Simulation summary

Q: What does PBE+U give for monoclinic Fe1 Li1 O8 S2 (C2/m, No. 12) (remark: doubtful)?
A: The CBM effective mass is 3.71 m_e.

Task: estimate the PBEsol result for tetragonal Ag1 Cl8 Cu1 Sc2 (P4̄, No. 81) (under biaxial strain of +1.5% in the (110) plane).
Answer: CBM effective mass 0.93 m_e

Task: estimate the MS2 result for hexagonal tungsten disulfide (WS₂) (P6₃/mmc, No. 194) (under biaxial strain of +2.4% in the (0001) plane).
Answer: CBM effective mass 0.43 m_e

Q: What does r2SCAN give for tetragonal K1 O6 Sc1 Ti2 (P4/mmm, No. 123) (remark: doubtful)?
A: The CBM effective mass is 0.62 m_e.

Task: estimate the LDA result for tetragonal Na2 O3 Zn2 (P4₃2₁2, No. 96).
Answer: CBM effective mass 0.24 m_e

Task: estimate the PBE+D3 result for rhombohedral Na3 S3 Sb1 Se1 (R3m, No. 160) (under biaxial strain of -2.25% in the (0001) plane) (remark: doubtful).
Answer: CBM effective mass 0.83 m_e

Q: What does PBE give for tetragonal ordered Ge₀.₅Si₀.₅O₂ (I4̄m2, No. 119) (in the ZrSiO₄ lattice)?
A: The CBM effective mass is 0.22 m_e.

Q: What does PBE give for orthorhombic Cl1 Cs1 I2 Sn1 (Pmmm, No. 47) (-1% strain applied along the [010] axis)?
A: The CBM effective mass is 0.80 m_e.

Q: What does PBEsol give for orthorhombic Al3 N2 P1 (Cmc2₁, No. 36)?
A: The CBM effective mass is 0.38 m_e.

Task: estimate the PBEsol result for Cd5STe4 (R3m) (+1.6% uniaxial strain along [11-20]) (remark: doubtful: the gap is so narrow that the bands may be inverted).
Answer: CBM effective mass 0.05 m_e

Task: estimate the PBE result for trigonal Hf1 O6 Sn1 Zr1 (P3m1, No. 156).
Answer: CBM effective mass 0.68 m_e

Q: What does PBE+D4 give for hexagonal ordered GaSe₀.₅S₀.₅ (P6̄m2, No. 187)?
A: The CBM effective mass is 0.16 m_e.

Task: estimate the PBEsol result for matlockite-type BaFCl (P4/nmm) (at 4.5 GPa).
Answer: CBM effective mass 0.51 m_e

Q: What does PBEsol give for orthorhombic Ge1 O6 Si2 (C222, No. 21) (-0.5% strain applied along the [100] axis)?
A: The CBM effective mass is 0.54 m_e.

Task: estimate the LDA result for cubic perovskite sodium tantalate (applied [110]–[001] shear of +1.5%).
Answer: CBM effective mass 0.38 m_e

Q: What does PBE give for monoclinic ordered Sn₀.₅Ge₀.₅O₂ (P2₁/c, No. 14) (under biaxial strain of +1% in the (001) plane)?
A: The CBM effective mass is 0.17 m_e.

Task: estimate the PBE result for In3B2N5 (R3m).
Answer: CBM effective mass 0.09 m_e

Q: What does LAK give for monoclinic Nb1 O8 Sc1 Ta1 Y1 (P2, No. 3) (-1.2% strain applied along the [001] axis)?
A: The CBM effective mass is 2.16 m_e.

Q: What does GLLB-SC give for cubic perovskite barium zirconate (+1.2% strain applied along the [111] axis)?
A: The CBM effective mass is 0.58 m_e.

Task: estimate the PBEsol result for tetragonal Al1 Cu2 In1 Te4 (I4̄, No. 82).
Answer: CBM effective mass 0.06 m_e

Task: estimate the rev-vdW-DF2 result for tetragonal mercury(I) chloride (HgCl) (I4/mmm, No. 139) (under biaxial strain of -2% in the (100) plane).
Answer: CBM effective mass 0.47 m_e

Q: What does LDA give for tetragonal Ba1 Hf2 O6 Sr1 (P4/mmm, No. 123)?
A: The CBM effective mass is 0.44 m_e.

Q: What does r2SCAN give for monoclinic ordered In₀.₂₅Al₀.₇₅N (Cm, No. 8)?
A: The CBM effective mass is 0.26 m_e.

Q: What does PBE+D3(BJ) give for tetragonal C1 Ge2 O2 (I4̄m2, No. 119)?
A: The CBM effective mass is 0.27 m_e.